DFT results

Task: estimate the DFT (r2SCAN) result for a dilute Si impurity in TiMoN2 (Pmmn, orthorhombic).
Answer: ΔH_sol(Si on N site) 5.15 eV, enthalpy of solution of Si substituting for N at the solubility limit 6.82 eV and misfit volume of substitutional silicon on the nitrogen sublattice 11.7 Å^3

Task: estimate the DFT (r2SCAN) result for a dilute Si impurity in YTaN2 (Pnma, orthorhombic).
Answer: ΔH_sol(Si on N site) 2.60 eV, enthalpy of solution of Si substituting for N at the solubility limit 3.49 eV and misfit volume of substitutional silicon on the nitrogen sublattice 12.9 Å^3

Task: estimate the DFT (PBEsol) result for a dilute Si solute in Hf5BN4 (I4/m).
Answer: ΔH_sol(Si on N site) 1.88 eV, enthalpy of solution of Si substituting for N at the solubility limit 3.78 eV and misfit volume of substitutional silicon on the nitrogen sublattice 13.4 Å^3